## CdZn7S6Te2 [P3m1]
SevenNet-0+D3(BJ) (machine-learned potential) results
bulk elastic modulus: 66 GPa